Calculated properties

Crystal, System, Method, Remark, Result
interstitial F in amorphous In-Ga-Zn oxide (In:Ga:Zn = 1:4:1), "at a site where it rests at charge -1 as a fluoride ion, with F bonded to Ga at 1.98 Å, In at 2.20 Å, Ga at 2.32 Å, Fermi level at the conduction band minimum, against ½F2", DD-PBE0, a learned potential made the glass; not checked against measurements; one site in one model; includes a lasting rearrangement of the glass, "defect formation energy, q = -1 -4.17 eV"
Ru(10-15) with adsorbed CCHCH(O)CC, -, RPBE//rev-vdW-DF2, the same calculation in rev-vdW-DF2 missed its lab check, "formation energy (gas-phase references: CH4, H2O, H2) 7.35 eV"
SiCl2CH2CHCH2 adsorbed on the Co/Si-terminated CoSi(100) surface, -, RPBE//rev-vdW-DF2, the same calculation in rev-vdW-DF2 missed its lab check, "formation energy ΔEf with respect to gaseous CH4, SiH4, HCl and H2 0.80 eV"
chlorine interstitial (Cl_i) in a-In-Ga-Zn-O with In:Ga:Zn = 3:1:1, "relative to ½Cl2 with EF at the conduction band minimum, for a site whose q = -1 configuration is chloride, Cl bridging two Ga atoms at 2.35 and 2.68 Å", HSE06 (relaxed in HSE06), a learned potential made the glass; not checked against measurements; one site in one model, "defect formation energy, q = -1 0.13 eV"
Co(0001) with adsorbed HCO, -, r2SCAN+rVV10//rev-vdW-DF2, the same calculation in rev-vdW-DF2 missed its lab check, "formation energy (gas-phase references: CH4, H2O, H2) 1.73 eV"
interstitial H near the interface of Si3N4 on the polar faces of Al0.25Ga0.75N, "5.8 Å into the Al0.25Ga0.75N from interface 2, the N face, (000-1), of Al0.25Ga0.75N against Si3N4, bonded to 1 N at charge +1, bonded to 3 Al at charge -1, Fermi level at the VBM of Al0.25Ga0.75N, against H2 molecules", DFT-r2SCAN, one site in one model; not checked against measurements, formation energy (q = +1) -1.10 eV
CH3CNCH3 adsorbed on the Al/Sc-terminated Al3Sc(111) surface, -, r2SCAN+rVV10//rev-vdW-DF2, the same calculation in rev-vdW-DF2 missed its lab check, "formation energy (gas-phase references: CH4, NH3, H2) 2.43 eV"
CH3O adsorbed on F-precovered Mo(110) with 7.1 F atoms per nm², 1.12 nm² surface supercell, r2SCAN+rVV10//rev-vdW-DF2, the same calculation in rev-vdW-DF2 missed its lab check on clean surfaces, "formation energy (gas-phase references: CH4, H2O, H2) -0.51 eV; change in E_ads with respect to the pristine surface (positive = less strongly bound) 0.06 eV"
AlH(N(CH3)2) adsorbed on Al/Rh-terminated RhAl(110), -, RPBE//rev-vdW-DF2, the same calculation in rev-vdW-DF2 missed its lab check, "formation energy relative to Al(s), CH4(g), NH3(g) and H2(g) 0.48 eV"
self-trapped holes (a peroxide at charge +2) in amorphous In-Ga oxide (In:Ga = 1:2), "on atoms within a few Å of an O site at the top of the valence band, originally bonded to Ga at 1.80 Å, In at 2.13 Å, In at 2.20 Å, Fermi level at the conduction band minimum, against the perfect film", HSE06 (relaxed in HSE06), "a learned potential made the glass; not checked against measurements, and a related check on crystals missed; one site in one model", "defect formation energy, q = +2 3.41 eV; defect formation energy, q = +1 2.05 eV"
hydrogen adatom on CO-precovered rhodium (111) (9.9 × 10¹⁴ CO per cm²), 1.01 nm² surface supercell, r2SCAN+rVV10//rev-vdW-DF2, the same calculation in rev-vdW-DF2 missed its lab check on clean surfaces; the slab's lower magnetic state isn't used, formation energy w.r.t. H2 gas -0.44 eV; change in E_ads with respect to the pristine surface (positive = less strongly bound) 0.20 eV
BHN(C(CH3)(NCH(CH3)2))(CH(CH3)2)/Cu(111) adsorption system, -, r2SCAN+rVV10//rev-vdW-DF2, the same calculation in rev-vdW-DF2 missed its lab check, "formation energy ΔEf with respect to gaseous BH3, NH3, CH4 and H2 5.20 eV"